Calculated properties

- ordered Hf0.5Zr1.5SiC3 (P3m1, No. 156): rMS-RPBEl (remark: doubtful) electron effective mass 0.62 electron masses
- CS2 (P42/mnm, No. 136), at 2 GPa: DFT-LDA electron effective mass 0.66 electron masses
- ScSiSe3 (R-3, No. 148): rev-vdW-DF2 electron effective mass 0.95 electron masses
- ordered AuScTe0.25Se1.75 (Pm, No. 6), on the lattice of Au4In4TeSe7: DFT (PBEsol) (remark: doubtful: a control may not isolate what it is meant to, or may not be quite as described) electron effective mass 1.22 electron masses
- NaBaZnSb (F-43m): mBJ electron effective mass 0.24 electron masses
- ordered Sc0.5Ga0.5YN2 (Cmmm, No. 65): HLE16 electron effective mass 0.38 electron masses
- C4H9NO4Se (Pc, No. 7), +1.6% biaxial strain in the (001) plane: r²SCAN+D3(BJ) (remark: doubtful: the cell may not be fully relaxed) electron effective mass 2.36 electron masses
- BiF3 (P63/mmc, No. 194): r2SCAN meta-GGA electron effective mass 1.84 electron masses
- C16H6S6 (C2/c), at 2 GPa: rVV10 (remark: doubtful) electron effective mass 2.28 electron masses
- GeSc2S4 (I-4m2, No. 119): r2SCAN meta-GGA electron effective mass 0.49 electron masses
- PbCsBr3 (P4/mbm, No. 127), +1.2% biaxial strain in the (001) plane: HSE06 hybrid DFT electron effective mass 0.24 electron masses
- Sr2GeO2S2 (C2/m, No. 12): r2SCAN meta-GGA (remark: doubtful) electron effective mass 0.70 electron masses
- Sr6SbP5 (P31m, No. 157), on the lattice of Ca6SbP5: DFT (PBEsol) (remark: doubtful: the gap is so narrow that the bands may be inverted) electron effective mass 0.29 electron masses
- Na2In2S3Te (C2), on the lattice of Ag2In2S3Te: DFT (PBEsol) electron effective mass 0.23 electron masses
- chalcopyrite LiInSe2 (I-42d): HSE06 hybrid DFT electron effective mass 0.24 electron masses
- Bi2YS4Cl (C2/m): vdW-DF-cx electron effective mass 0.23 electron masses